According to LAK with a full core hole on r2SCAN geometries, an O atom (neighbours Zn at 1.88 Å (which has 4 O), Zn at 1.93 Å (4 O), Zn at 2.11 Å (4 O), In at 2.13 Å (3 O); 2.5 Å from the defect) at an O vacancy (charge 0; the missing O was bonded to 2 In and 2 Zn; nearest metals In at 1.9 Å, In at 1.9 Å, Zn at 2.2 Å, Zn at 2.3 Å and Ga at 3.4 Å) in InGaZnO4 (amorphous, quench rate = 3 K/ps) (broadening width 1 eV, energies corrected to reproduce the experimental peak in ZnO) (remark: not checked against measurements; a learned potential made the glass) has a peak cross-section of the O K-edge absorption (1st of 4 peaks) of 1.02 Mb, a peak cross-section of the O K-edge absorption (2nd of 4 peaks) of 0.81 Mb, a peak cross-section of the O K-edge absorption (3rd of 4 peaks) of 0.74 Mb and a peak cross-section of the O K-edge absorption (4th of 4 peaks) of 0.49 Mb.